Simulation summary

crystal	symmetry	functional	calculated energy gap including spin-orbit interaction [eV]
Hg5W18O54	Cm, monoclinic	HSE06	0.70